Computed values

Q: What does r²SCAN + spin-orbit coupling give for conduction electrons in ZnSrSbF (P4/nmm) (remark: The undoped crystal's own electrons and holes change the coefficient by 10 μV/K or more up to 10¹⁹ per cm³ at 300 K, up to 10¹⁹ at 600 K and up to 10²⁰ at 900 K, and the second set's often at heavier doping and lower temperature too. Those values hang on the gap, and on giving electrons and holes the same relaxation time. r2SCAN usually makes a gap too narrow. HSE06 gives these bands a gap of 0.35 eV)?
A: The highest power factor over relaxation time (300 K) is 3.8 ×10¹⁰ W/(m K² s), the highest power factor over relaxation time (600 K) is 6.4 ×10¹⁰ W/(m K² s) and the highest power factor over relaxation time (900 K) is 8.0 ×10¹⁰ W/(m K² s).

Q: What does HSE06 + spin-orbit coupling give for free holes in calcium pyroborate (P21/c)?
A: The highest power factor over relaxation time (300 K) is 13 ×10¹⁰ W/(m K² s), the highest power factor over relaxation time (600 K) is 15 ×10¹⁰ W/(m K² s) and the highest power factor over relaxation time (900 K) is 15 ×10¹⁰ W/(m K² s).

Task: estimate the r²SCAN + spin-orbit coupling result for free holes in Ca5Si2N6 (C2/m).
Answer: highest power factor over relaxation time (300 K) 10 ×10¹⁰ W/(m K² s), highest power factor over relaxation time (600 K) 18 ×10¹⁰ W/(m K² s) and highest power factor over relaxation time (900 K) 20 ×10¹⁰ W/(m K² s)

Q: What does r²SCAN + spin-orbit coupling give for conduction electrons in α-bismuth tetratitanate?
A: The highest power factor over relaxation time (300 K) is 7.6 ×10¹⁰ W/(m K² s), the highest power factor over relaxation time (600 K) is 15 ×10¹⁰ W/(m K² s) and the highest power factor over relaxation time (900 K) is 19 ×10¹⁰ W/(m K² s).